First-principles data

We ran PBE0-D3(BJ)/SMD//B3LYP-D4 on the aqueous oxidation of the Ge-Si bond of GeH(SiH3)2-SiH3 (a cluster model of SiGe) by H2O2 with NH3 (3 further explicit waters, etchant at 1 mol/L, its parts already together, multistep oxidation) (remark: this method missed its lab check; ωB97M-V's barriers for Ge and SiGe are far above those from measured etch rates) and found that its Gibbs energy barrier at 25 °C (largest rise from the reactants or any minimum reached first) is 71.6 kJ/mol and its log10 of the Eyring rate per bond in s⁻¹ (25 °C, 1 mol/L of preassociated etchant) is 0.3.
We ran PBE0-D3(BJ)/SMD//B3LYP-D4 on H3PO4-mediated Si–O bond scission in aqueous Si(OH)3-OSn(OH)3 (a molecular model of tin silicate) (extra explicit waters: 3, etchant: 1 M, mechanism: associative, path: alternative to the lowest found) (remark: this method missed its lab check; the metal has fewer neighbors than in many solids, so may react far more easily than its film; the metal may hold too few waters; forms with a further bridge, which can be much lower, were left out) and found that its Gibbs energy barrier at 25 °C (largest rise from the reactants or any minimum reached first) is 62.8 kJ/mol.
We ran r2SCAN-D4/SMD//B3LYP-D4 on the aqueous oxidation of the Si-Si bond of SiF3-SiH2CH3 (a cluster model of carbon-doped silicon) by peracetic acid (3 further explicit waters, etchant at 1 mol/L, multistep oxidation) (remark: this method missed its lab check) and found that its Gibbs energy barrier at 25 °C (largest rise from the reactants or any minimum reached first) is 29.7 kJ/mol and its log10 of the Eyring rate per bond in s⁻¹ (25 °C, 1 mol/L of etchant) is 7.6.
We ran r2SCAN-D4/SMD//B3LYP-D4 on the aqueous cleavage of the Si-H bond of SiF3-H by HF with H3O⁺ (3 further explicit waters, etchant at 1 mol/L, its parts already together, associative path) (remark: this method missed its lab check) and found that its Gibbs energy barrier at 25 °C (largest rise from the reactants or any minimum reached first) is 63.3 kJ/mol and its log10 of the Eyring rate per bond in s⁻¹ (25 °C, 1 mol/L of preassociated etchant) is 1.7.
We ran ωB97M-V/SMD//B3LYP-D4 on Si–N bond cleavage in the silicon oxynitride cluster model Si(OSiH3)2(NH2)-NHSiH3 by H2PO4⁻ in aqueous solution (extra explicit waters: 3, etchant: 1 M, mechanism: associative, path: alternative to the lowest found) (remark: this method missed its lab check; ωB97M-V's Si-N barriers are far below those from measured etch rates) and found that its Gibbs energy barrier at 25 °C (largest rise from the reactants or any minimum reached first) is 41.6 kJ/mol.
When the attack of H3PO4(aq) that breaks the Si–N bond of SiF3-NHSiH3 (a cluster representing silicon nitride) (microsolvated by 6 extra waters, 1 mol/L etchant, associative route) is calculated with ωB97M-V/SMD//B3LYP-D4 (remark: this method missed its lab check; ωB97M-V's Si-N barriers are far below those from measured etch rates), the Gibbs energy barrier at 25 °C (largest rise from the reactants or any minimum reached first) is 44.0 kJ/mol and the log10 of the Eyring rate per bond in s⁻¹ (25 °C, 1 mol/L of etchant) is 5.1.
When NH3-assisted hydrolysis of the Si–N bond in the silicon nitride cluster model Si(NHSiH3)(OH)2-NHSiH3 in aqueous solution (microsolvated by 3 extra waters, 1 mol/L etchant, associative route) is calculated with r2SCAN-D4/SMD//B3LYP-D4 (remark: this method missed its lab check; ωB97M-V's Si-N barriers are far below those from measured etch rates), the Gibbs energy barrier at 25 °C (largest rise from the reactants or any minimum reached first) is 50.2 kJ/mol and the log10 of the Eyring rate per bond in s⁻¹ (25 °C, 1 mol/L of etchant) is 4.0.
We ran LC-ωPBE-D3(BJ)/SMD//B3LYP-D4 on the aqueous cleavage of the Si-C bond of SiF3-CH=CH2 (a cluster model of a low-k film, as made or after a plasma) by F⁻ (3 further explicit waters, etchant at 1 mol/L, an alternative to the lowest path found, associative path) (remark: this method missed its lab check; rough, as a constrained structure stands in for a saddle) and found that its Gibbs energy barrier at 25 °C (largest rise from the reactants or any minimum reached first) is 115.9 kJ/mol.
We ran ωB97M-V/SMD//B3LYP-D4 on Hf-O bond breaking by H2O in the water-solvated HfF3-OHf(OH)3 cluster model of HfO2 (model with 3 extra explicit waters, bond hydrolysis in pure water) (remark: this method missed its lab check; the metal has fewer neighbors than in many solids, so may react far more easily than its film; the metal may hold too few waters; ωB97M-V's barriers on metals are below measured ones; forms with a further bridge, which can be much lower, were left out) and found that its Gibbs energy barrier at 25 °C (largest rise from the reactants or any minimum reached first) is 63.8 kJ/mol and its log10 of the Eyring rate per bond in s⁻¹ (25 °C, in pure water) is 1.6.
We ran ωB97M-V/SMD//B3LYP-D4 on the aqueous cleavage of the Si-N bond of Si(NH2)2(OH)-N(SiH3)2 (a cluster model of silicon nitride) by F⁻ with NH4⁺ (3 further explicit waters, etchant at 1 mol/L, its parts already together, associative path) (remark: this method missed its lab check; probably overstates the barrier, as another protonated group would leave first; ωB97M-V's Si-N barriers are far below those from measured etch rates) and found that its Gibbs energy barrier at 25 °C (largest rise from the reactants or any minimum reached first) is 74.6 kJ/mol and its log10 of the Eyring rate per bond in s⁻¹ (25 °C, 1 mol/L of preassociated etchant) is -0.3.
We ran PBE0-D3(BJ)/SMD//B3LYP-D4 on OH⁻-mediated Si–Si scission of SiH3-SiH3 (a cluster representing silicon) in aqueous medium (no added explicit waters, c(etchant) = 1 mol dm⁻³, via an associative pathway) (remark: this method missed its lab check; the vibrations don't confirm a saddle; with so few waters the barrier may be far off) and found that its Gibbs energy barrier at 25 °C (largest rise from the reactants or any minimum reached first) is 30.7 kJ/mol and its log10 of the Eyring rate per bond in s⁻¹ (25 °C, 1 mol/L of etchant) is 7.4.
When the reaction SiF3-OSi(OH)3 + HO2⁻ (aq, Si-O cleavage, anion O-O bond kept, SiO2 cluster model) (microsolvated by 3 extra waters, 1 mol/L etchant, associative route) is calculated with ωB97M-V/C-PCM//B3LYP-D4 (remark: this method missed its lab check), the Gibbs energy barrier at 25 °C (largest rise from the reactants or any minimum reached first) is 55.5 kJ/mol and the log10 of the Eyring rate per bond in s⁻¹ (25 °C, 1 mol/L of etchant) is 3.1.